First-principles data

HSE06 gives the (110) surface of Pd8In [I4/mmm] (11.8 Å film) a density of states within about 0.2 eV of the Fermi level of 0.770 states/eV per atom.

rMS-RPBEl gives TiNi(0 0 1) surface [P2₁/m, No. 11] (t_film = 4.6 Å) a density of states within about 0.2 eV of the Fermi level of 0.744 states/eV per atom.

PBEsol predicts that the (100) surface of Ca2Ni2GaC [Immm] (6.0 Å film) (remark: doubtful) has a density of states within about 0.2 eV of the Fermi level of 0.531 states/eV per atom.

HSE06 gives the (110) surface of MnAu2Ga [Fm-3m] (4.5 Å film) a density of states within about 0.2 eV of the Fermi level of 0.279 states/eV per atom and a largest spin moment on one atom of 4.583 μB.

HSE06 predicts that half-Heusler PdMgSb(1 1 0) surface [F4̄3m, No. 216] (t_film = 11.1 Å) has a density of states within about 0.2 eV of the Fermi level of 0.301 states/eV per atom.

PBEsol gives PtRh₂(1 0 0) surface [I4/mmm, No. 139] (t_film = 4.1 Å) a density of states within about 0.2 eV of the Fermi level of 2.183 states/eV per atom.

r²SCAN+SOC predicts that In₂Au₃Pt(1 0 0) surface [C2/m, No. 12] (t_film = 19.0 Å) has a density of states within about 0.2 eV of the Fermi level of 0.307 states/eV per atom.

vdW-DF3-opt2 predicts that the (110) surface of Ca3AgIn2 [P4/mmm] (7.8 Å film) (remark: doubtful) has a density of states within about 0.2 eV of the Fermi level of 0.658 states/eV per atom.

r²SCAN+rVV10 predicts that the (110) surface of Ni2AgAl3 [P4/mmm] (8.1 Å film) has a density of states within about 0.2 eV of the Fermi level of 0.447 states/eV per atom.

PBEsol gives the (0001) surface of Mg3La [P63/mmc] (5.2 Å film) a density of states within about 0.2 eV of the Fermi level of 1.116 states/eV per atom.

LDA gives IrAl6Si2 [P-62m] a density of states within about 0.2 eV of the Fermi level of 0.211 states/eV per atom.

PBEsol predicts that Ti₄C₂SSe(112̄0) surface [P6̄m2, No. 187] (t_film = 4.8 Å) (remark: doubtful) has a density of states within about 0.2 eV of the Fermi level of 0.474 states/eV per atom.